Ca4GaSn3 in Pmm2 by r2SCAN (remark: metallic, and in good metals electrons carry most of the heat) -> ratio of bulk to shear moduli (K/G) 1.45, longitudinal wave velocity 4.41 km/s, transverse elastic wave velocity vt 2.64 km/s, mean sound speed 2.93 km/s, ΘD 282 K, glass limit of κ_lat 0.57 W/mK
tetragonal Cr2Pt8P in P4/mmm, No. 123 by r2SCAN -> Cr 3d partial density of states at the Fermi level per eV per Cr atom 1.46, Pt 5d partial density of states at the Fermi level per eV per Pt atom 0.79, P 3p partial density of states at the Fermi level per eV per P atom 0.14
Mg2Ir3PdSn4 in P-4m2 by r2SCAN -> avg. Bader vol. (Mg) 7.9 Å³, avg. Bader vol. (Pd) 20.4 Å³, avg. Bader vol. (Ir) 28.7 Å³, avg. Bader vol. (Sn) 20.6 Å³
BiRuTe in P21/c by r2SCAN -> elastic constant C44 65.8 GPa, elastic constant C55 59.2 GPa, elastic constant C66 81.5 GPa, elastic constant C15 8.5 GPa, elastic constant C25 -14.9 GPa, elastic constant C35 -14.6 GPa
Na2GePoO6 in P-31c by r2SCAN -> mh* (ab plane) 14 m_e, hole effective mass along the c axis 34 m_e
PdPtCu in I4mm by r2SCAN -> total DOS at the Fermi energy calculated with SOC 0.95 per eV per atom
monoclinic Nd2GeO5 in P21/c, No. 14 by r²SCAN shifted to the HSE06 gap -> n(0) 1.89, electronic dielectric constant 3.59, n at 589 nm 1.92, optical birefringence (λ → ∞) 0.029, birefringence at a wavelength of 589 nm 0.031, Abbe number 46 [experiment: Nd2GeO5 (phase not stated): refractive index = 1.948]
monoclinic Ac5As2O10Cl in C2/m, No. 12 by r2SCAN -> unsigned quadrupole coupling constant (QCC) of Cl 6.51 MHz, highest nuclear quadrupole resonance frequency of chlorine 3.56 MHz
tetragonal Cs2PaI2Cl4 in I4/mmm, No. 139 by r²SCAN+rVV10 -> Vzz at the Cs nucleus 2.42 ×10²¹ V/m², EFG asymmetry parameter η at the Cs site 0.00, unsigned quadrupole coupling constant (QCC) of Cs 0.201 MHz, highest nuclear quadrupole resonance frequency of cesium 0.043 MHz, Vzz at the I nucleus 7.47 ×10²¹ V/m², EFG asymmetry parameter η at the I site 0.00
tetragonal Rb4KPu3O12 in I4/m, No. 87 by r²SCAN+U -> Pu 5f electron count per atom (filled states) 4.8, plutonium 5f band centre (filled states only, valence band top at zero) -2.16 eV, O 2p electron count per atom (filled states) 4.6, oxygen 2p band centre (filled states only, valence band top at zero) -2.52 eV
orthorhombic Ca2UN3 in Immm, No. 71 by r2SCAN -> net magnetic moment μ 0.00 μB per atom
hexagonal Pd6Ge2S in P-62m, No. 189 by r2SCAN -> σ_abs/V for a small spherical nanoparticle in water at λ = 400–700 nm 18 μm²/μm³, σ_abs/V for a small spherical nanoparticle in water at λ = 700–1350 nm 5.6 μm²/μm³